Formula & Space group & Method & Volume [Å³ per atom] \\
\hline
Ti5Ta2B10N2 & R-3m & r²SCAN & 8.9 \\
irarsite (IrAsS) & No. 198 & PBE & 16.6 \\